Simulation summary

With SCAN, we obtain for RbHS in I4mm a V/N of 28 A^3/atom.